| Crystal | Space group | System | Method | Remark | Result |
|---|---|---|---|---|---|
| monoclinic hafnium oxide | P21/c, no. 14 | Cr_Hf, in its lowest form at each charge | HSE06 | the supercell may bias an open shell's anisotropy; not checked against measurements | formation energy change ΔE_form of the defect in charge state 0 for a -1.5% hydrostatic change in cell volume -80 meV; formation energy change ΔE_form of the defect in charge state 0 for a +1.5% hydrostatic change in cell volume 84 meV; formation enthalpy change of the defect in charge state 0 with -2% equibiaxial strain in the (001) plane -412 meV; formation enthalpy change of the defect in charge state 0 with +2% equibiaxial strain in the (001) plane 300 meV; formation energy change ΔE_form of the defect in charge state 0 (uniaxial stress ∥ [100], -1% strain) -32 meV; formation energy change ΔE_form of the defect in charge state 0 (uniaxial stress ∥ [100], +1% strain) 36 meV |
| zinc-blende silicon carbide | - | F_C, in its lowest form at each charge | HSE06 | not checked against measurements | E_f(strained) − E_f(unstrained) for q = +3 at E_F = E_VBM, hydrostatic ΔV/V_0 = -1.5% 100 meV; E_f(strained) − E_f(unstrained) for q = +3 at E_F = E_VBM, hydrostatic ΔV/V_0 = +1.5% -105 meV; formation energy shift for q = +3 at E_F = E_V under -2% in-plane biaxial strain on (001), energetically preferred orientation 390 meV; formation energy shift for q = +3 at E_F = E_V under +2% in-plane biaxial strain on (001), energetically preferred orientation 225 meV; formation enthalpy change of the defect in charge state +3 with uniaxial loading along [110] to -1% strain, preferred orientation, Fermi energy at the valence-band edge 238 meV; formation enthalpy change of the defect in charge state +3 with uniaxial loading along [110] to +1% strain, preferred orientation, Fermi energy at the valence-band edge 57 meV |
| diamond cubic silicon | - | (C_i–N_Si) defect complex, in its lowest form at each charge | HSE06 | - | E_f(strained) − E_f(unstrained) for q = -1 at E_F = E_VBM, hydrostatic ΔV/V_0 = -1.5% -217 meV; E_f(strained) − E_f(unstrained) for q = -1 at E_F = E_VBM, hydrostatic ΔV/V_0 = +1.5% 208 meV; formation energy shift for q = -1 at E_F = E_V under -2% in-plane biaxial strain on (001), energetically preferred orientation -858 meV; formation enthalpy change of the defect in charge state -1 with uniaxial loading along [110] to -1% strain, preferred orientation, Fermi energy at the valence-band edge -306 meV; formation enthalpy change of the defect in charge state -1 with uniaxial loading along [110] to +1% strain, preferred orientation, Fermi energy at the valence-band edge -24 meV |